compound; space group; system; functional; remark; result
amorphous In-Ga-Zn oxide (In:Ga:Zn = 2:1:2); -; "O atom (bonded to 2 In and 2 Zn; 3.59 Å from the defect) at interstitial H (charge -1; as a hydroxyl; nearest metals Zn at 2.6 Å, In at 2.7 Å, In at 2.7 Å, In at 2.8 Å and Zn at 3.0 Å)"; DFT-r2SCAN; "such values missed their lab check; a learned potential made the glass; metals trap two of the electrons, and in HSE06 such forms are almost never as stable as charge +1; includes a lasting rearrangement of the glass"; "¹⁷O NMR quadrupolar coupling parameter C_Q -2.29 MHz; η (EFG) 0.66"
substitution of Si by S at the coherent interface formed by C54 TiSi2(001) and the O-terminated (0001) surface of α-quartz SiO2; -; substituting for Si 0.9 Å from the interface plane, one solute atom per 0.59 nm², matched at 1:1 surface cells, rotated by 0.1°, SiO2 strained by -2.9% and -3.4%, with a the shortest axis and c the longest; DFT-r2SCAN; "not checked against measurements; an idealized interface, with no sites tried inside the SiO2; the solute relaxes over 1 Å off that site"; solute segregation energy, referenced to a substitutional site in bulk TiSi2 (negative values favour segregation) -0.68 eV
SiH3 adsorbed on Ru(0001), with a full layer of H in fcc hollows; -; coverage 0.99 per nm², intact; r2SCAN+rVV10; a bond of the surface opens; "distortion energy of the surface on adsorption 1.29 eV; energy cost of distorting the adsorbate from its free geometry to its adsorbed geometry 0.57 eV; interaction energy between the deformed adsorbate and the deformed surface -3.81 eV; non-local van der Waals contribution to the adsorption energy -0.25 eV; adsorption ΔZPE 0.12 eV; harmonic wavenumber of the highest-frequency adsorbate mode 2178 1/cm"
antipolar Pbca Hf0.5Zr0.5O2 (010) slab in vacuum (2 cation layers); -; 10.0 x 5.2 x 5.1 Å reference cell for hkl, interleaved Hf and Zr planes, uncovered surfaces; r2SCAN+rVV10; "not checked against measurements; the film left that phase as it relaxed, and what it became depends on the search"; "avg. bond length (cation layer no. 1 from the higher-vacuum-level surface) 2.053 angstrom; avg. bond length (cation layer no. 2 from the higher-vacuum-level surface) 2.056 angstrom"
interstitial H atom near the interface of a SiO2 layer on Si(111); -; 2.5 Å into Si, measured from interface 2, 2 Si bonds (q = +1), 1 Si bonds (q = -1); DFT-r2SCAN; "one site in one model; shallow levels aren't counted"; "energetically favored charge state with E_F at the VBM of silicon 1 e; stable charge state with the Fermi level at the conduction band minimum of Si -1 e"
4H-SiC; -; substitutional As on the Si site adjacent to substitutional O on the C site, 4H polytype, charge +2, spin 1/2, on the hexagonal site of C and the quasi-cubic site of Si, about Cs symmetry, nucleus: Si with 4 C at 1.86 to 1.89 Å, 2.97 Å from the atom with the most spin, mean of 2 alike; DD-PBE0 on HSE06 geometries; -; Voronoi atomic spin population ρ 0.024 electrons
a Si dangling bond (backed by two N and one O) with added Cl near the interface of Si4O5N2 on Si(001); -; 1.9 Å into the amorphous Si4O5N2 from interface 1; DFT-HSE06; "one site in one model; shallow levels aren't counted; a lower structure may be missing"; charge state of lowest formation energy over the whole Si band gap 0.00 e
substitutional vanadium at the Zr site in free-standing monolayer 1T-ZrS2; -; -; rev-vdW-DF2; such values missed their lab check; "(0/-1) defect level above the top of the valence band 0.79 eV; (0/-1) defect level below the bottom of the conduction band 0.34 eV; CTL (0/-1) w.r.t. vacuum -5.80 eV; (-1/-2) defect level above the top of the valence band 1.41 eV; (-1/-2) defect level below the bottom of the conduction band -0.27 eV; CTL (-1/-2) w.r.t. vacuum -5.19 eV"
fluorinated alpha-Al2O3(0001), 15.3 F/nm²; -; top Al atom (originally bonded to 3 O and 3 F) carrying 3 HCOO (the surface has 3 F fewer), lateral cell area of 1.37 nm²; r2SCAN+rVV10; -; "atomic charge of Al from Bader analysis 2.62 e; total ligand charge from Bader analysis -2.59 e; Δz(Al), outward positive 1.81 angstrom; shortest Al–surface bond length 1.74 angstrom; number of unbroken bonds between the Al atom and the surface 2"
Li2AgAl; No. 216; -; RPBE; not checked against measurements; "electron-phonon coupling parameter 0.373; transport e-ph coupling strength λ_tr 0.370; logarithmically averaged phonon energy ħω_log 18.0 meV"
YF3(010); -; reaction Y(OCH3)3* → Y vacancy + Y(OCH3)3(g) at a top Y atom (originally bonded to 8 F), 1.66 nm² cell; r2SCAN+rVV10; "not checked against measurements; a state may be metastable"; E_des(etch product) 6.41 eV
peroxo species hosting self-trapped holes (charge state +2) in amorphous In-Ga-Zn-O (cation composition 4:1:1); -; on atoms within a few Å of an O site at the top of the valence band, originally bonded to Zn at 2.01 Å, Zn at 2.02 Å, In at 2.13 Å, In at 2.27 Å; HSE06 (relaxed in HSE06); "a learned potential made the glass; not checked against measurements, and a related check on crystals missed; one site in one model"; effective electron–electron correlation energy U -1.02 eV
the gas-phase reaction SiI3OC(CH3)(CHC(CH3)(O)) → CH3CCC(CH3)O + SiI3OH; -; -; transition-state theory on r2SCAN-D4//PBE0-D3(BJ) with Lindemann falloff; the same calculation in ωB97M-V missed its lab check on main-group rates; lg(k/s⁻¹) at 300 °C in 100 Pa of N2 -12.4
one Ti atom on free-standing pristine monolayer 1H-MoS2, at 6% biaxial tension; -; -; RPBE on r2SCAN+rVV10 geometries; the same calculation in r2SCAN+rVV10 missed its lab check; adsorption energy at the most stable site, relative to the isolated atom (positive = bound) 3.67 eV
Cu(acac)2 adsorbed on α-cristobalite SiO2(101) with 4.9 single silanols per nm²; -; coverage 0.61 per nm², intact; r2SCAN+rVV10; this method missed its lab check; adsorption energy, defined as E(adsorbate/surface) − E(surface) − E(free adsorbate) -1.62 eV
the aqueous cleavage of the Al-N bond of Al(OH)2(H2O)-NHAl(OH)2(H2O) (a cluster model of AlN) by HF; -; 3 further explicit waters, etchant at 1 mol/L, a path on which the metal first binds the new group; r2SCAN-D4/SMD//B3LYP-D4; "this method missed its lab check; includes the metal's uptake of water; the metal may hold too few waters; forms with a further bridge, which can be much lower, were left out"; "reactant-complex free energy at 25 °C, referenced to the free reactants -20.0 kJ/mol; G_rel of the Al–F bond-forming, H-transfer transition state TS1 (25 °C, zero at separated reactants) 1.1 kJ/mol; Gibbs free energy of the intermediate (bond intact, new non-water ligand on the metal) relative to the separated reactants at 25 °C -50.6 kJ/mol; ΔG(isolated reactants → transition state 2) for cleavage of the Al–N bond at 25 °C -2.7 kJ/mol; Gibbs free energy change from the separated reactants to the product complex at 25 °C -85.6 kJ/mol"